Calculated properties

Q: What does r2SCAN+rVV10 give for benzaldehyde adsorbed on hydroxylated anatase TiO2(001), with 4.7 terminal OH per nm² (coverage 0.78 per nm², intact) (remark: the real surface's reconstruction is left out)?
A: The net Bader charge on the adsorbate is 0.05 e and the vacuum level shift on adsorption is -0.27 eV.

Q: What does PBE0-D3(BJ)/SMD//B3LYP-D4 give for Ti–O bond cleavage in Ti(OH)2F-OTi(OH)3 (a cluster model of TiO2) by HCl in aqueous solution (pathway with the new ligand coordinating to the metal first, 3 additional explicit waters, preformed etchant complex at 1 mol/L) (remark: this method missed its lab check; the change with temperature is unreliable; the metal has fewer neighbors than in many solids, so may react far more easily than its film; the metal may hold too few waters; ωB97M-V's barriers on metals are below measured ones; forms with a further bridge, which can be much lower, were left out)?
A: The log10 of the Eyring rate per bond in s⁻¹ (80 °C, 1 mol/L of preassociated etchant) is 7.8.

Q: What does hybrid DFT (HSE06) give for an O vacancy near the interface of amorphous SiO2 on β-Ga2O3(-201) (1.0 Å into the β-Ga2O3 from interface 1, total charge 0, reaction: the O vacancy + H2 → 2 H on its cations) (remark: one path at one site in one model; a lower spin state wasn't relaxed; not checked against measurements)?
A: The reaction energy (final less initial state) is -3.79 eV.

Task: estimate the RPBE result for the (104)[010] symmetric tilt grain boundary in C11b MoSi2 (remark: not checked against measurements; the cut leaves faces that lie above the crystal's plain ones).
Answer: work of separation 3.21 J/m²

Q: What does r2SCAN ΔSCF give for an O atom (neighbours Ga at 1.86 Å (which has 4 O), Ga at 1.98 Å (5 O), In at 2.19 Å (6 O)) in non-crystalline In–Ga–Zn oxide with [In]:[Ga]:[Zn] = 2:1:1 (undefected host, quenched structure no. 6) (remark: not checked against measurements; a learned potential made the glass)?
A: The core-level O 1s binding-energy shift (relative to its element's mean in the defect-free film) is 0.12 eV.

Task: estimate the RPBE//r2SCAN+rVV10 result for the reaction Ba(acac)* + F* → Ba vacancy + BaF(acac)(g) at a top Ba atom (originally bonded to 7 F) on BaF2(111) (1.48 nm² cell) (remark: not checked against measurements).
Answer: desorption energy of the etch product 3.12 eV

Q: What does r2SCAN+rVV10//rev-vdW-DF2 give for H loss from adsorbed Mo(NH3)Br3 to give Mo(NH2)Br3* and H* on β-Mo2N(001) with Mo/N termination (remark: this method puts whole depositions too far uphill; may include the slab's own magnetism)?
A: The reaction energy (each species adsorbed separately) is -1.13 eV.

Task: estimate the HSE06-D3//r2SCAN+rVV10 result for 1,3-dimethylimidazol-2-ylidene adsorbed on β-Si3N4(0001) with 6.0 NH2 and 6.0 NH per nm² (0.67 intact molecules per nm²) (remark: not checked against measurements).
Answer: adsorption energy (negative if bound) -0.63 eV

Q: What does DFT (LDA) give for the polar Pca2₁ phase of Hf0.5Zr0.5O2 with 3.12 cat.% La and 3.12 cat.% Ta (zero external stress, single Hf15Zr15LaTaO64 SQS cell, lowest-lying free (unconstrained) switching path found, 32-f.u. cell) (remark: not checked against measurements)?
A: The switching barrier is 41.8 meV per formula unit.

Task: estimate the CCSD(T)//PBE0-D3(BJ) result for the gas-phase reaction AsH3 → AsH2 + H.
Answer: bond dissociation enthalpy at 298 K 309.7 kJ/mol

Q: What does a collision-limit estimate on PBE0-D3(BJ) give for the gas-phase reaction Al(tBu)Cl2 → AlCl2 + tBu (remark: not checked against measurements)?
A: The log10 of an upper bound on the high-pressure rate constant in s⁻¹ (200 °C) is -11.2, the log10 of an upper bound on the high-pressure rate constant in s⁻¹ (300 °C) is -5.9 and the log10 of an upper bound on the high-pressure rate constant in s⁻¹ (400 °C) is -2.2.

Task: estimate the DFT (r2SCAN) result for a (100) slab of MgF2 (P4_2/mnm, no. 136) (tetragonal rutile structure, 18.4 Å slab cleaved where the atomic layers lie 0.49 Å apart, both surfaces ending in F, optimized (1×1) geometry, F site 2.41 Å inward from the outermost surface atom).
Answer: outward displacement from the bulk site -0.04 Å, lateral displacement from the bulk site 0.04 Å, Bader charge -0.86 e and shortest F-Mg distance 1.943 Å

Task: estimate the hybrid DFT (HSE06) result for amorphous indium gallium zinc oxide (In:Ga:Zn = 10:1:1 in atomic ratio) with interstitial oxygen (site with a peroxo group for q = 0, binding Zn (2.00 Å) and In (2.14 Å) through one O, and two In (2.17, 2.41 Å) through the other) (remark: a learned potential made the glass; not checked against measurements, and a related check on crystals missed; the RPA puts such levels lower in energy; one site in one model).
Answer: transition level below conduction band (0/-2) 0.58 eV

Q: What does ωB97M-V//ωB97X-D3(BJ) give for gaseous ReO2(OMe) (name: methoxodioxorhenium)?
A: The ground-state spin multiplicity is 1.

Q: What does HSE06 on r2SCAN geometries give for an In atom (neighbours O at 2.06, 2.12, 2.12, 2.13 and 2.21 Å; H at 2.14 Å; nearest metal Zn at 3.03 Å; 2.14 Å from the defect) at an O vacancy holding two H (charge +1; as two H on metals; the missing O was bonded to 2 In and 2 Zn; nearest metals In at 2.0 Å, In at 2.2 Å, Zn at 2.2 Å, Zn at 2.3 Å and Ga at 3.4 Å) in InGaZnO4 (amorphous, low density, 5.24 g/cm³) (remark: a learned potential made the glass; this method's Ga and In couplings were 30 to 70% too small in two measured radicals; the isotropic part lacks core polarization; this form is never the stable one in HSE06)?
A: The isotropic ¹¹⁵In hyperfine coupling is -39.9 MHz, the principal ¹¹⁵In hyperfine value (smallest in size) is -38.4 MHz, the principal ¹¹⁵In hyperfine value (middle in size) is -40.3 MHz and the principal ¹¹⁵In hyperfine value (largest in size) is -40.8 MHz.

Q: What does RPBE-D3//r2SCAN+rVV10 give for acetylacetone (enol) adsorbed on bare monoclinic HfO2(001) (0.95 intact molecules per nm²) (remark: the surface is metastable, as it has a lower form; at best metastable, as a reacted form is lower in r2SCAN+rVV10; a bond of the surface opens)?
A: The adsorption energy (negative if bound) is -1.81 eV.

Task: estimate the r2SCAN+rVV10 on rev-vdW-DF2 geometries result for an ordered monolayer of the sulfonic acid C12H26O3S (R-SO3H → RSO3* + ½ H2, R = dodecyl) on bare Mo(110) substrate (4.77 molecules/nm², 1 per cell) (remark: not checked against measurements).
Answer: reaction energy per molecule (from the uncoated surface and the gas, negative if favourable) -3.74 eV and work function of the uncoated surface 4.76 eV

Task: estimate the transition-state theory on HSE06-D3(BJ)//r2SCAN+rVV10 result for the reaction H(g) + Br* → HBr(g) (abstraction by a radical) at a surface Si atom on Br/Si(111) (surface cell area 1.15 nm²) (remark: r2SCAN+rVV10 missed its lab check on barriers; a structure isn't fully relaxed; its electronic state is in doubt).
Answer: log10 of the rate of crossing the barrier in s⁻¹ (from the gas at 1 Torr, per free site, 1000 °C) 5.4

Task: estimate the r2SCAN+rVV10 result for HBr-treated ZnO(10-10) (wurtzite, bare before treatment, 1.5 molecules adsorbed per nm²) (surface unit cell of 1.34 nm²).
Answer: mean Bader charge before the modification (surface O bonded to 1 H of the added atoms) -1.24 e, mean Bader charge after the modification (surface O bonded to 1 H of the added atoms) -1.25 e, mean length of the intact back bonds to Zn before the modification (surface O bonded to 1 H of the added atoms) 1.885 Å and mean length of the intact back bonds to Zn after the modification (surface O bonded to 1 H of the added atoms) 2.042 Å

Task: estimate the HSE06-D3(BJ)//r2SCAN+rVV10 with a ωB97M-V cluster correction result for the etch step (*O)SiF3 + CF2(g) → SiF3-CF2-*O (CF2 inserting into the Si-O back bond; once the site has reacted with 2 HF) on (101) face of low cristobalite (SiO2) bearing 4.9 F atoms per nm² (1.63 nm² supercell) (remark: r2SCAN+rVV10 missed its lab check on barriers).
Answer: activation barrier (from the adsorbed state) 1.18 eV, transition-state energy (relative to the separated reactants) 0.74 eV and reverse barrier 1.46 eV

Q: What does ωB97M-V/C-PCM//B3LYP-D4 give for HF2⁻-mediated Si–N bond scission in the SiBN model cluster Si(NH2)3-NHBH2 in water (3 added explicit waters, c(etchant) = 1 mol/L, along the associative path) (remark: this method missed its lab check; probably overstates the barrier, as another protonated group would leave first; a lower path may exist; ωB97M-V's Si-N barriers are far below those from measured etch rates)?
A: The Gibbs energy barrier at 25 °C (largest rise from the reactants or any minimum reached first) is 86.4 kJ/mol and the log10 of the Eyring rate per bond in s⁻¹ (25 °C, 1 mol/L of etchant) is -2.3.

Task: estimate the B2GP-PLYP-D3(BJ)//ωB97X-D3(BJ) result for gaseous SeO(OH)2 (name: dihydroxooxoselenium) (remark: not checked against measurements).
Answer: vertical ionization energy 11.07 eV, adiabatic ionization energy 10.63 eV, adiabatic electron affinity (the anion is in loosely held pieces) 1.95 eV and anion vertical detachment energy (the anion is in loosely held pieces) 2.55 eV

Q: What does LC-ωPBE-D3(BJ)/SMD//B3LYP-D4 give for the reaction SiF3-OSi(OH)3 + HF + H3PO4 (aq, Si-O cleavage, SiO2 cluster model) (3 additional explicit water molecules, 1 M preassociated etchant, associative pathway) (remark: this method missed its lab check; the change with temperature is unreliable)?
A: The log10 of the Eyring rate per bond in s⁻¹ (80 °C, 1 mol/L of preassociated etchant) is 5.6 and the log10 of the Eyring rate per bond in s⁻¹ (160 °C, 1 mol/L of preassociated etchant) is 4.7.

Task: estimate the r2SCAN ΔSCF on r2SCAN+rVV10 geometries result for a C atom (bonded to 3 H and C; one of 2 alike) of gaseous diethyl sulfide (Et2S) (in the isolated-molecule limit).
Answer: core-level C 1s binding energy (from the vacuum level, calibrated to one measured line) 290.68 eV, core-level C 1s binding-energy shift (relative to C bonded to 4 H in gaseous CH4) -0.16 eV, initial-state part of the C 1s shift (relative to C bonded to 4 H in gaseous CH4) 0.49 eV and final-state (screening) part of the C 1s shift (relative to C bonded to 4 H in gaseous CH4) -0.65 eV

Task: estimate the DFT (r2SCAN) result for Si at the (11-24)[1-100] symmetric tilt grain boundary of hcp Ru (one solute per 0.65 nm² of boundary area) (remark: only its sign was checked against measurements; the host has moments that may be an artifact).
Answer: Rice-Wang change in the work of separation per solute atom (negative if embrittling) (solute at its most stable site on either fracture surface) -0.78 eV and change in the work of separation per area (solute at its most stable site on either fracture surface) -0.19 J/m²

Task: estimate the HSE06 on r2SCAN+rVV10 geometries result for the polar Pca2₁ phase of HfO2 with 3.12 cat.% La and 3.12 cat.% Nb (no applied stress, Hf30LaNbO64 quasirandom supercell (one configuration), homogeneous reversal via polar-spacer layer interchange) (remark: another path to the same state is lower).
Answer: calculated band gap (at the transition state) 4.99 eV

Q: What does ωB97M-V//ωB97X-D3(BJ) give for the gas-phase dissociative ionization e⁻ + NHtBu → tBu⁺ + NH + 2 e⁻ (parent molecule: tert-butylaminyl radical) (remark: not checked against measurements)?
A: The thermochemical threshold energy at 0 K is 9.91 eV.

Task: estimate the LAK on r2SCAN geometries result for an In atom (neighbours O at 2.08, 2.15, 2.17, 2.17 and 2.25 Å; nearest metal Zn at 3.04 Å; 5.01 Å from the defect) at an O vacancy (charge +1; the missing O was bonded to 1 In and 2 Zn; nearest metals In at 2.0 Å, Zn at 2.5 Å, Zn at 2.9 Å, Zn at 2.9 Å and Zn at 3.0 Å) in non-crystalline In–Ga–Zn oxide with [In]:[Ga]:[Zn] = 1:3:6 (remark: not checked against measurements; a learned potential made the glass; it may ionize in a larger cell; the isotropic part lacks core polarization; this form is never the stable one in HSE06).
Answer: isotropic ¹¹⁵In hyperfine coupling 227 MHz, principal ¹¹⁵In hyperfine value (smallest in size) 220 MHz, principal ¹¹⁵In hyperfine value (middle in size) 220 MHz and principal ¹¹⁵In hyperfine value (largest in size) 241 MHz

Task: estimate the HISS result for O vacancy near the amorphous Al2O3/amorphous InGaZn4O7 interface (with the Fermi level at the a-InGaZn4O7 VBM and O2 molecules as reference state, 6.7 Å into a-InGaZn4O7 from interface 2, bonds to 1 gallium, 1 indium and 1 zinc) (remark: one site in one model; not checked against measurements).
Answer: formation energy (charge +1) 2.04 eV and formation energy (charge 0) 4.21 eV

Q: What does r2SCAN+rVV10//rev-vdW-DF2 give for the reaction Ta(HBr)N* → TaN* + HBr* on N-terminated ε-TaN(10-11) (remark: this method puts whole depositions too far uphill)?
A: The reaction energy (each species adsorbed separately) is -0.19 eV.

Q: What does TASK give for a dangling bond of Ge3≡Ge• type near the Ge(001)/Al2O3 interface (at a depth of 0.5 Å in Ge, measured from interface 2 between its lower (001) face and Al2O3) (remark: one site in one model; shallow levels aren't counted)?
A: The stable charge with the Fermi level at the VBM of Ge is 0.00 e and the stable charge with the Fermi level at the CBM of Ge is -1 e.

Task: estimate the HSE06 + transition-state theory with a kT/h prefactor result for O vacancy near the amorphous SiO2/amorphous InGaZnO4 interface (0.7 Å into the amorphous InGaZnO4 from interface 2, total charge +2, reaction: H in the O vacancy + H on a nearby anion → the vacancy + H2) (remark: one path at one site in one model; may include a change elsewhere in the stack; not checked against measurements).
Answer: log10 of the zero-point-corrected forward rate per second (at 125 °C) -7.1, log10 of the zero-point-corrected forward rate per second (at 400 °C) 1.3, log10 of the zero-point-corrected reverse rate per second (at 125 °C) 6.1 and log10 of the zero-point-corrected reverse rate per second (at 400 °C) 9.1